Computed values

- SrMgLaIn (P4mm), (110) surface, 13.9 Å thick: hybrid DFT (HSE06) calculated electronic band gap 0.00 eV
- AgCu2Sn4 (R-3m): DFT (PBEsol) single-crystal elastic constant C44 31.58 GPa, Hill-averaged Poisson ratio 0.355, longitudinal sound velocity vl (polycrystalline) 3.740 km s⁻¹, isotropic aggregate VS 1.772 km s⁻¹, Debye temperature ΘD from the average sound velocity 215.6 K
- gamma-Ti3O5, cadmium at the titanium position (site 1 of 2), site fraction 1/12: hybrid DFT (HSE06) (remark: doubtful: the cell isn't fully relaxed) substitutional energy 3.60 eV
- HfAs (R3m), neutral interstitial carbon, supercell of 28 atoms, under hafnium-rich conditions: r²SCAN+SOC (remark: doubtful: it includes the strain energy of another functional's geometry) formation enthalpy 2.79 eV
- VMnCoSi (F-43m), (110) surface, 5.9 Å film: DFT (r2SCAN) (remark: doubtful) E_vac − EF 4.59 eV
- Ca3Cu3AsPSb (P-62c): DFT (PBEsol) cell volume per atom 18.7 Å^3/atom
- Zn5CdBe2S4Te4 (Cm): PET-OMAD-S+D3(BJ) (machine-learned potential) G_Hill 27.77 GPa, Hill-averaged Young's modulus 72.86 GPa, highest phonon frequency at q = 0 for the cell used in the calculation 559.3 1/cm, mixing energy relative to Cd3BeS2Te2 and Zn3BeS2Te2 in the Pm structure -0.388 meV/atom, Hill-averaged Poisson ratio 0.312, longitudinal sound velocity vl (polycrystalline) 4.426 km s⁻¹
- SrHfSb2 (R-3m): DFT (r2SCAN) density of states N(E) averaged over approximately EF ± 0.4 eV 0.188 states/eV per atom
- Zr2Si (I4/mcm): DFT (r2SCAN) density of states N(E) averaged over approximately EF ± 0.4 eV 0.527 states/eV per atom
- CrNi5 (P4/mmm): DFT-LDA (remark: doubtful) total magnetic moment per atom 0.30 Bohr magnetons per atom
- FeTeSe (P2/m), bromine at the selenium position, site fraction 1/8: DFT (PBEsol) density of states N(E) averaged over approximately EF ± 0.4 eV 0.482 states/eV per atom
- Cu3VSSe3 (R3m): PET-OMAD-S+D3(BJ) (machine-learned potential) bulk modulus K 47 GPa